First-principles data

Formula & Space group & System & Theory & Remark & Result \\
\hline
Rh & Fm$\bar{3}$m, #225 & Cu$_{Rh}$ & PBEsol on r2SCAN geometries & not checked against measurements & E$_{sol}$(Cu) vs. bulk Cu 0.40 eV \\
layer-ordered wurtzite GaN with Sc on 16.7% of cation sites, filling one basal plane after the next adjacent one & - & stress: 0, cell: Ga$_{40}$Sc$_{8}$N$_{48}$, polarization reversal path: lowest found without constraints, formula units switched: 48 & LDA & not checked against measurements & ferroelectric switching barrier 96.5 meV per formula unit \\
amorphous oxide of In and Ga in the atomic ratio 1:1 & - & O atom (bonded to 1 In and 2 Ga; 3.26 Å from the defect) at interstitial H (charge +1; as a hydroxyl; nearest metals Ga at 2.4 Å, In at 2.6 Å, Ga at 2.9 Å, In at 3.0 Å and In at 3.2 Å) & LAK on r2SCAN geometries & such values missed their lab check; a learned potential made the glass & ¹⁷O quadrupole coupling constant (C_Q) 3.53 MHz \\
the gas-phase reaction Al(mmp)3 → Al(mmp)2 + mmp & - & mmp: 1-methoxy-2-methyl-2-propoxo & PBE0-D3(BJ) & - & shortest Al-O separation between the reactant's central atom and its leaving ligand 1.711 Å; max. Al-O bond length, leaving ligand in reactant 3.557 Å; total WMBO to the leaving ligand 0.70; relaxed force constant of the bond that breaks 338 N/m; Bader fragment charge of the leaving ligand before dissociation -0.85 e; D$_{e}$ to unrelaxed fragments 521 kJ/mol \\
cyclo-C(CHCH$_{2}$)CH(O)CHCHCHCH adsorbed on Ru(10$\bar{1}$5) & - & - & optB88-vdW//rev-vdW-DF2 & the same calculation in rev-vdW-DF2 missed its lab check & ΔE$_{f}$ (vs. CH$_{4}$(g), H$_{2}$O(g), H$_{2}$(g)) 5.80 eV \\
reaction SiF(OSiH$_{3}$)(g) + e⁻ → Si(OSiH$_{3}$)⁻(g) + F(g) & - & - & r2SCAN-D4//ωB97X-D3(BJ) & not checked against measurements & 0 K thermochemical threshold energy 5.49 eV \\
near-interfacial In DB backed by one O and two P in the Al$_{2}$O$_{3}$/InP(001) heterostructure (In-terminated substrate) & - & 0.5 Å into the InP from interface 1, the upper cation-terminated (001) face of InP against Al2O3, total charge 0, reaction: In• + H2 → In-H + H & HSE06 & one path at one site in one model; the released atom ends up bonded, not free; not checked against measurements & E$_{TS}$ − E$_{IS}$ 1.19 eV \\
gas-phase dissociative electron attachment e⁻ + tBuI → tBu + I⁻ & - & parent molecule: tert-butyl iodide & r2SCAN-D4//ωB97X-D3(BJ) & not checked against measurements & 0 K thermochemical threshold energy -0.93 eV \\
an adatom of W on free-standing monolayer WSe2 (2H) under 2% biaxial tension & - & - & r2SCAN+rVV10 & the same atoms are lower as another defect; such values missed their lab check & (0/1+) thermodynamic transition level above the valence band edge 0.25 eV; (0/1+) thermodynamic transition level below the conduction band edge 1.21 eV; defect level ε(+1/0) with respect to the vacuum level -5.19 eV; (1−/0) thermodynamic transition level above the valence band edge 1.31 eV; (1−/0) thermodynamic transition level below the conduction band edge 0.14 eV; defect level ε(0/-1) with respect to the vacuum level -4.13 eV \\
vapor-phase ligand metathesis of Si(CH$_{3}$)$_{4}$ with BH$_{3}$ giving SiH(CH$_{3}$)$_{3}$ and BH$_{2}$CH$_{3}$ & - & - & ωB97M-V//ωB97X-D3(BJ) & not checked against measurements & ΔH$_{rxn}$ at 298 K -9.2 kJ/mol; reaction Gibbs energy Δ$_{r}$G at 100 °C and 1 bar -22.5 kJ/mol; reaction Gibbs energy Δ$_{r}$G at 200 °C and 1 bar -25.9 kJ/mol; reaction Gibbs energy Δ$_{r}$G at 300 °C and 1 bar -29.2 kJ/mol; reaction Gibbs energy Δ$_{r}$G at 400 °C and 1 bar -32.5 kJ/mol \\
Si(100)-(2×1) with every dimer capped by one OH and one H, the OH groups aligned on one side of the row & - & C atom (in C5H9N2, which has no bond to the surface; bonded to 3 H and N; C-N 1.46 Å) of reacted 1,3-dimethylimidazol-2-ylidene (turned into C5H9N2 (with H from the slab, with no bond to the surface)), at a coverage of 0.85/nm² & r2SCAN+rVV10 & other products may be lower & C-H bond distance 1.09 Å; vertical distance above the highest heavy atom of the adsorbate-free surface 1.1 Å \\
amorphous HfO2 with 6.7 OH per nm², after adsorbing 3.3 HF per nm² & - & 1.20 nm² cell & HSE06//r2SCAN+rVV10 & a rebuilt layer, which a real surface needn't reach; one patch of a glass that a learned potential made & highest occupied energy level in the top half of the slab with respect to vacuum -7.60 eV; vacuum-referenced CBM projected on the upper half of the slab -1.49 eV \\
As-substituted 2H-WSe$_{2}$ (P63/mmc, 2.08% of Se replaced, N_As = 6.7×10²⁰ cm⁻³) & - & layered crystal in bulk form, neutral dopant superlattice, r2SCAN+rVV10 cell parameters of the undoped host, SOC excluded & LAK on r2SCAN+rVV10 geometries & not checked against measurements & energy of the conduction valley at 0.25 of the way from K to H relative to the band edge (undoped host) 0.262 eV; change on doping in the energy of the conduction valley at 0.25 of the way from K to H relative to the band edge -0.002 eV; depth of the valence valley at K below the valence band edge (undoped host) 0.222 eV; change on doping in the depth of the valence valley at K below the valence band edge -0.016 eV \\
one Ti atom on a free-standing pristine PtS$_{2}$ monolayer with the octahedral 1T structure & - & at the energy maximum along the penetration reaction coordinate & r2SCAN+rVV10 & - & distance from the sheet's mid-plane 1.20 Å; net Bader charge of Ti 1.68 e; site-projected moment of Ti (Hirshfeld scheme) 0.03 μB; M$_{tot}$ 0 μB; shortest Ti-S distance 2.27 Å; shortest Ti-Pt distance 2.46 Å \\
Al(N(CH$_{3}$)$_{2}$)* + H* → Al* + HN(CH$_{3}$)$_{2}$* on Al/Sc-terminated Al$_{3}$Sc(111) & - & - & rev-vdW-DF2 & this method missed its lab check; the saddle is only one stage's, and another may be higher; a lower path, on which other bonds change too, may exist; DFT didn't follow the whole path & reaction barrier referenced to the separately adsorbed reactants 1.43 eV \\
tetragonal (P42/nmc) Hf0.5Zr0.5O2 with Ba on 3.12% of the cation sites and compensating vacancies on 1.56% of the O sites & - & clamped to the polar phase's (001) plane at +1% biaxial strain, in its own lowest orientation, one quasi-random Zr16Hf15BaO63 cell & PBEsol & not checked against measurements; the tetragonal cell is distorted, and is tetragonal only on average & one third of the trace of the optical dielectric tensor 5.25 \\